Computed values

## van der Waals stack of 3 MoSe2 monolayers in AbA/BcB/AbA registry, sites labeled bottom to top, uppercase for anions, carriers induced equally by top and bottom gates, Fermi-Dirac occupations at 300 K, frozen geometry
r2SCAN+rVV10 results
remark: not checked against measurements
fraction of the added charge held by layer 1 from the bottom with the stack doped to 3×10¹³ holes per cm²: 0.23
fraction of the added charge held by layer 2 from the bottom with the stack doped to 3×10¹³ holes per cm²: 0.54
fraction of the added charge held by layer 3 from the bottom with the stack doped to 3×10¹³ holes per cm²: 0.23
fraction of the added charge held by layer 1 from the bottom with the stack doped to 1×10¹³ holes per cm²: 0.21
fraction of the added charge held by layer 2 from the bottom with the stack doped to 1×10¹³ holes per cm²: 0.59
fraction of the added charge held by layer 3 from the bottom with the stack doped to 1×10¹³ holes per cm²: 0.21

## AbA-BcB-AbA-BcB-stacked 4-layer WSe2, sites labeled bottom to top, uppercase for anions, carriers induced equally by top and bottom gates, Fermi-Dirac occupations at 300 K, frozen geometry
rev-vdW-DF2 with spin-orbit coupling results
remark: not checked against measurements
fraction of the added charge held by layer 1 from the bottom with the stack doped to 3×10¹³ holes per cm²: 0.28
fraction of the added charge held by layer 2 from the bottom with the stack doped to 3×10¹³ holes per cm²: 0.23
fraction of the added charge held by layer 3 from the bottom with the stack doped to 3×10¹³ holes per cm²: 0.13
fraction of the added charge held by layer 4 from the bottom with the stack doped to 3×10¹³ holes per cm²: 0.37
fraction of the added charge held by layer 1 from the bottom with the stack doped to 1×10¹³ holes per cm²: 0.16
fraction of the added charge held by layer 2 from the bottom with the stack doped to 1×10¹³ holes per cm²: 0.34

## 4-layer stack of H-MoTe2 in AbA BcB CaC AbA stacking, sites labeled bottom to top, uppercase for anions, carriers induced equally by top and bottom gates, Fermi-Dirac occupations at 300 K, frozen geometry
r2SCAN+rVV10 results
remark: not checked against measurements
fraction of the added charge held by layer 1 from the bottom with the stack doped to 3×10¹³ holes per cm²: 0.22
fraction of the added charge held by layer 2 from the bottom with the stack doped to 3×10¹³ holes per cm²: 0.17
fraction of the added charge held by layer 3 from the bottom with the stack doped to 3×10¹³ holes per cm²: 0.19
fraction of the added charge held by layer 4 from the bottom with the stack doped to 3×10¹³ holes per cm²: 0.42
fraction of the added charge held by layer 1 from the bottom with the stack doped to 1×10¹³ holes per cm²: 0.07
fraction of the added charge held by layer 2 from the bottom with the stack doped to 1×10¹³ holes per cm²: 0.19